r2SCAN+rVV10 run on a shorted capacitor of wurtzite Al0.86B0.14N (0001) between N-ended WN(0001) electrodes, 8 cation planes thick, ordered alloy with zigzag chains of the rarer cation, NiAs-type WN strained to fit the film, abrupt single-domain model, planes counted from the interface that the polarization points away from (remark: not checked against measurements; the electrode is strained by up to 5.5%; an electrode reconstructed) finished: out-of-plane polar cation–anion displacement in cation layer 1 = 0.41 angstrom, out-of-plane polar cation–anion displacement in cation layer 2 = 0.54 angstrom, out-of-plane polar cation–anion displacement in cation layer 3 = 0.56 angstrom, out-of-plane polar cation–anion displacement in cation layer 4 = 0.56 angstrom, out-of-plane polar cation–anion displacement in cation layer 5 = 0.56 angstrom, out-of-plane polar cation–anion displacement in cation layer 6 = 0.56 angstrom
HSE06 on r2SCAN geometries run on amorphous Ga-Zn-O with Ga:Zn = 1:2, Ga atom (bonded to 4 O; 3.46 Å from the defect) at interstitial H (charge -1; as H on metal; nearest metals Ga at 1.6 Å, Zn at 2.9 Å, Zn at 3.1 Å, Ga at 3.2 Å and Zn at 3.4 Å) (remark: such values missed their lab check; a learned potential made the glass; usually not the lowest form at this charge) finished: ⁷¹Ga quadrupole coupling constant (C_Q) = 14.5 MHz